La6NiGa2 (space group No. 189)
functional: DFT-r2SCAN
ε2 at 0.5 eV excluding the intraband (Drude) term: 106
ε2 at 0.75 eV excluding the intraband (Drude) term: 91
ε2 at 1 eV excluding the intraband (Drude) term: 60
ε2 at 1.25 eV excluding the intraband (Drude) term: 37
ε2 at 1.5 eV excluding the intraband (Drude) term: 31
ε2 at 2 eV excluding the intraband (Drude) term: 22

InGaSn (space group No. 69)
functional: DFT-r2SCAN
ε2 at 0.5 eV excluding the intraband (Drude) term: 185
ε2 at 0.75 eV excluding the intraband (Drude) term: 127
ε2 at 1 eV excluding the intraband (Drude) term: 83
ε2 at 1.25 eV excluding the intraband (Drude) term: 61
ε2 at 1.5 eV excluding the intraband (Drude) term: 44
ε2 at 2 eV excluding the intraband (Drude) term: 22

TiCuAl (space group No. 189)
functional: DFT-r2SCAN
ε2 at 3 eV excluding the intraband (Drude) term: 12
ε2 at 5 eV excluding the intraband (Drude) term: 12

Ta2Fe3Al (space group No. 194)
functional: DFT-r2SCAN
ε2 at 3 eV excluding the intraband (Drude) term: 17
ε2 at 5 eV excluding the intraband (Drude) term: 8.9

LaPt4In (space group Cmmm)
functional: DFT-r2SCAN
ε2 at 3 eV excluding the intraband (Drude) term: 12
ε2 at 5 eV excluding the intraband (Drude) term: 6.7

LaAgAuGe2 (space group No. 119)
functional: DFT-r2SCAN
ε2 at 3 eV excluding the intraband (Drude) term: 15
ε2 at 5 eV excluding the intraband (Drude) term: 8.6

Ti2NiC (space group No. 63)
functional: DFT-r2SCAN
ε2 at 3 eV excluding the intraband (Drude) term: 16
ε2 at 5 eV excluding the intraband (Drude) term: 11

LaCuAs2 (space group I4/mmm)
functional: DFT-r2SCAN
ε2 at 0.5 eV excluding the intraband (Drude) term: 28
ε2 at 0.75 eV excluding the intraband (Drude) term: 20
ε2 at 1 eV excluding the intraband (Drude) term: 12
ε2 at 1.25 eV excluding the intraband (Drude) term: 10
ε2 at 1.5 eV excluding the intraband (Drude) term: 10
ε2 at 2 eV excluding the intraband (Drude) term: 11